DFT results

PBEsol+D3(BJ) run on Ba2AgCd4Al3 in P-4m2 (remark: doubtful: it includes the strain energy of another functional's geometry) finished: heat of formation = -0.15 eV per atom
hybrid DFT (HSE06) run on Y3PSb2 in P-3m1 finished: heat of formation = -1.52 eV per atom
PET-OMAD-S (machine-learned potential) run on Nb6Re in R-3 finished: heat of formation = -0.07 eV per atom
DFT (PBEsol) run on GeSi4C5 in Cm finished: heat of formation = -0.14 eV per atom
mBEEF run on Li3AgLu4Se8 in P-3m1 finished: heat of formation = -1.63 eV per atom
LAK run on BaCaCdAs2 in Cmc2_1 (remark: doubtful: it includes the strain energy of another functional's geometry) finished: heat of formation = -1.07 eV per atom
PET-OMat-S (machine-learned potential) run on Zr4ZnSnC2 in P-6m2 finished: heat of formation = -0.71 eV per atom
MACE-MPA-0 (machine-learned potential) run on CsNaMg2P2 in P4mm finished: heat of formation = -0.57 eV per atom
DFT-LDA run on Ba4SbAsBr2 in I-4m2 finished: heat of formation = -1.81 eV per atom
DFT (PBEsol) run on cubic spinel magnesium manganese(III) oxide finished: heat of formation = -1.86 eV per atom
DFT (r2SCAN) run on CuInSnSe4 in Imma finished: heat of formation = -0.49 eV per atom
DFT (PBEsol) run on ZnTiN2 in Pna21 finished: heat of formation = -0.97 eV per atom
PET-MAD-S 1.6 (machine-learned potential) run on Mg4ZnSeTe4 in Cm finished: heat of formation = -1.04 eV per atom
TM run on Hf2NbTe6 in C2/m (remark: doubtful: it includes the strain energy of another functional's geometry) finished: heat of formation = -0.70 eV per atom
PET-OMat-S (machine-learned potential) run on CuGeSiP3 in Cm finished: heat of formation = -0.12 eV per atom
MS2 run on Ga4NP3 in P3m1 (remark: doubtful: it includes the strain energy of another functional's geometry) finished: heat of formation = -0.27 eV per atom
DFT-LDA run on GeSeTe in Immm finished: heat of formation = -0.04 eV per atom
DFT (PBEsol) run on TiNbCo3Al3 in Pmm2 finished: heat of formation = -0.25 eV per atom
MACE-MPA-0 (machine-learned potential) run on ordered Ge0.25Sn0.75 in Pmmn finished: heat of formation = 0.04 eV per atom
RPA@r2SCAN run on Al4N2PAs in Pmm2 finished: heat of formation = -0.38 eV per atom
optB88-vdW run on Hg2Cd2STe3 in Pmmm (remark: doubtful: it includes the strain energy of another functional's geometry) finished: heat of formation = -0.19 eV per atom
TPSS run on TiNi4Al5 in P4/mmm finished: heat of formation = -0.62 eV per atom
DFT (PBEsol) run on Ga5P2As2Sb in C2 finished: heat of formation = -0.29 eV per atom
DFT (PBEsol) run on LuYAsSb in R3m finished: heat of formation = -1.30 eV per atom